DFT results

Crystal & Space group & Theory & Result \\
\hline
CaAl$_2$Si$_3$O$_{10}$·2H$_2$O & Cc, No. 9 & r2SCAN meta-GGA & effective electron mass at 2° to the ab-plane normal 0.52 m_e; conduction-band effective mass normal to that direction 0.53 m_e \\
PuHCl & R-3m & r2SCAN+rVV10 & effective mass of electrons in the (001) plane 8.6 m_e \\
CdCs$_2$K$_2$Sb$_2$ & R$\bar{3}$m, No. 166 & r2SCAN+rVV10 & effective mass of electrons in the (001) plane 0.29 m_e; electron m* (∥ c) 0.30 m_e \\
C$_{10}$H$_6$Br$_4$Cl$_2$CuN$_2$ & C2/c, No. 15 & r2SCAN+rVV10 & effective mass of electrons along the crystallographic b axis 23 m_e \\
C$_2$H$_4$ONF & P$\bar{1}$, No. 2 & r2SCAN+rVV10 & electron effective mass at 12° from [1$\bar{1}$$\bar{1}$] 1.0 m_e; electron effective mass at 21° from [110] 1.6 m_e; electron effective mass at 15° from [01$\bar{1}$] 2.9 m_e \\
Rb3La3PuS8 & R-3m & r2SCAN+rVV10 & effective mass of electrons in the (001) plane 12 m_e \\
Ag$_3$F$_8$Na$_3$Ni & R$\bar{3}$m, No. 166 & r2SCAN+U & effective mass of electrons in the (001) plane 0.65 m_e; electron m* (∥ c) 0.58 m_e \\
Cl$_6$InIr & C2, No. 5 & r2SCAN+rVV10 & electron effective mass at 6° from [101] 1.1 m_e; effective mass of electrons along the crystallographic b axis 4.6 m_e; electron effective mass at 4° from [10$\bar{1}$] 15 m_e \\
Li$_2$NpO$_6$Pb & R3, No. 146 & r2SCAN meta-GGA & effective mass of electrons in the (001) plane 1.8 m_e; electron m* (∥ c) 0.92 m_e \\
Br$_3$CdClK$_2$ & Immm, No. 71 & r2SCAN+rVV10 & effective mass of electrons along the crystallographic b axis 0.37 m_e; a-axis electron effective mass 0.41 m_e; electron m* (∥ c) 0.89 m_e \\
K$_3$O$_6$RuSr$_2$ & C2/m, No. 12 & r2SCAN meta-GGA & a-axis electron effective mass 3.4 m_e \\
CH8N3O3P & P21 & r2SCAN+rVV10 & electron effective mass perpendicular to the ab plane 3.6 m_e; effective mass of electrons along the crystallographic b axis 4.0 m_e; a-axis electron effective mass 9.4 m_e \\
CH$_3$Br & Cmc2$_1$, No. 36 & r2SCAN+rVV10 & effective mass of electrons along the crystallographic b axis 0.72 m_e; electron m* (∥ c) 0.86 m_e; a-axis electron effective mass 1.1 m_e \\
CrMn$_2$Na$_3$S$_6$ & C2/m, No. 12 & r2SCAN meta-GGA & effective mass of electrons along the crystallographic b axis 0.94 m_e; electron effective mass at 3° from [101] 1.1 m_e; electron effective mass at 8° from [10$\bar{1}$] 2.1 m_e \\
Ag$_2$GeHgS$_2$Se$_2$ & Fmm2, No. 42 & r2SCAN+rVV10 & effective mass of electrons along the crystallographic b axis 0.061 m_e; a-axis electron effective mass 0.066 m_e; electron m* (∥ c) 0.10 m_e \\
NaNi(CO3)(SO4) & P21 & r2SCAN+U & electron effective mass perpendicular to the bc plane 12 m_e \\